thorium tellurite (space group P2₁/c, No. 14)
functional: DFT (r2SCAN)
occupation n_5p per Te atom: 1.9
barycentre of the filled part of the Te 5p band referenced to the valence band edge E_v: -3.85 eV
occupation n_2p per O atom: 4.9
barycentre of the filled part of the O 2p band referenced to the valence band edge E_v: -2.23 eV

yttrium ruthenium rhodium boride YRu₂RhB (space group P4/mmm, No. 123)
functional: DFT (r2SCAN)
Bader volume averaged over Y sites: 13.2 Å3
Bader volume averaged over Ru sites: 17.6 Å3
Bader volume averaged over Rh sites: 17.6 Å3
Bader volume averaged over B sites: 6.8 Å3

TlBiGeS₃ (space group P2₁/m, No. 11)
functional: r2SCAN shifted to the HSE06 gap + spin-orbit coupling
RI at 589 nm (vibration direction 16° from a): 3.93
refractive index (589 nm, 29° from c): 4.08
index of refraction along b at a wavelength of 589 nm: 4.39

AlPTe₄ (space group P4̄2c, No. 112)
functional: r2SCAN+rVV10
bulk-to-shear modulus ratio: 2.37
longitudinal wave velocity: 2.52 km s⁻¹
shear-wave speed c_s: 1.31 km s⁻¹
v_m: 1.46 km s⁻¹
T_D: 134 K
amorphous limit of the lattice thermal conductivity: 0.27 W/(m·K)